DFT results

C₁₃H₉N₃O₆S₂ (P-1) / r2SCAN+rVV10 / E_form: -0.04 eV/atom
ferroselite (iron diselenide) / r2SCAN / single-crystal elastic constant C44: 78.8 GPa / single-crystal elastic constant C55: 110 GPa / single-crystal elastic constant C66: 117 GPa
RuNi₂Sr₆O₁₂ (C2/m) / r2SCAN+U / magnetization: 0.17 T / spin polarization at E_F: 100 %
HgCu₂Cs₃F₉ (C2) / r2SCAN+U / computed E_gap: 2.58 eV
HfSrBaO₄ (I4mm) / r2SCAN / minimum Hf–O interatomic distance: 2.07 angstrom / minimum Ba–O interatomic distance: 2.51 angstrom / minimum Sr–O interatomic distance: 2.54 angstrom
Ga₄AgCoSc₂ (Amm2) / r2SCAN / bulk modulus B_0: 105 GPa
YPdPb (P-62m) / r2SCAN / ρλ figure of merit along the worst transport axis: 66.1 ×10⁻¹⁶ Ω m²
Mg₂CaSr₃Ba₂Si₄O₁₆ (Pm) / r2SCAN / theoretical density: 4.56 g/cm3
Pa7Te (Fm-3m) / r2SCAN / average Pa Bader charge: 0.16 e / average Te Bader charge: -1.13 e
Gd(SeO3)Br (Pnma) / r2SCAN shifted to the HSE06 gap / refractive index along the a axis at 589 nm: 1.82 / index of refraction along b at a wavelength of 589 nm: 1.84 / refractive index for 589 nm light polarised parallel to the c-axis: 1.92
ZnK₃CsSb₂ (P6₃/mmc) / r2SCAN+rVV10 / Pugh's ratio B/G: 2.47 / longitudinal sound velocity: 2.64 km s⁻¹ / S-wave velocity V_S: 1.35 km s⁻¹ / average acoustic velocity: 1.52 km s⁻¹ / Debye temperature (Θ_D): 132 K / lower limit of lattice thermal conductivity: 0.25 W/m-K
Li7Pb2 (P-3m1) / r2SCAN / shear modulus G: 20.5 GPa / Young's modulus: 48.7 GPa / transverse contraction ratio: 0.19 / theoretical density: 4.63 g/cm3 / bulk modulus (K): 25.9 GPa / A_U: 1.5; vs lab value: Li7Pb2 (hexagonal, P321): density 4.59 g/cm³ (X-ray density, X-ray diffraction)
RbFeCl₄ (rubidium tetrachloroferrate(III)) (Pnma) / r2SCAN+U+rVV10 / minimum Fe–Cl interatomic distance: 2.20 angstrom / minimum Rb–Cl interatomic distance: 3.28 angstrom
Ni₂ThH₂ (P6/mmm) / r2SCAN / 400–700 nm absorption cross section per volume of a sphere in water in the small-particle limit: 22 μm²/μm³ / 700–1350 nm absorption cross section per volume of a sphere in water in the small-particle limit: 4.3 μm²/μm³
BaNi4P2 (R-3m) / r2SCAN / E_form: -0.61 eV/atom
GdTl₉Te₆ (I4/m) / r2SCAN+rVV10 / hole effective mass in the ab plane: 0.40 mₑ / m*_h,∥c: 0.32 mₑ
InNi₄Sr (F-43m) / r2SCAN / DOS(E_F): 0.51 per eV per atom
Al₄C₂SeS (I-4) / r2SCAN / single-crystal elastic constant C11: 181 GPa / single-crystal elastic constant C12: 78.3 GPa / single-crystal elastic constant C13: 87.0 GPa / single-crystal elastic constant C33: 171 GPa / single-crystal elastic constant C44: 99.8 GPa / single-crystal elastic constant C66: 86.6 GPa
Ru₃YBa₄O₁₂ (Cm) / r2SCAN / minimum Ru–O interatomic distance: 1.92 angstrom / minimum Y–O interatomic distance: 2.20 angstrom / minimum Ba–O interatomic distance: 2.74 angstrom
FeCo5Al4 (P4/mmm) / r2SCAN with spin–orbit coupling / spin magnetization μ₀M: 0.57 T
LaRu2PdGa4 (R-3m) / r2SCAN / computed E_gap: 0.00 eV
RhRu₅Sc₆ (Immm) / r2SCAN / real part of the dielectric constant at a wavelength of 633 nm: 4.3 / imaginary permittivity ε″ at 633 nm: 8.6
RhAgSe₂ (R-3m) / HSE06 / computed minimum direct band gap: 1.69 eV / computed E_g (with SOC): 0.78 eV
Al₂Mo₂V₅ (P-1) / r2SCAN (remark: metallic, and in good metals electrons carry most of the heat) / Pugh's ratio B/G: 2.72 / longitudinal sound velocity: 6.11 km s⁻¹ / S-wave velocity V_S: 3.04 km s⁻¹ / average acoustic velocity: 3.41 km s⁻¹ / Debye temperature (Θ_D): 419 K / lower limit of lattice thermal conductivity: 1.2 W/m-K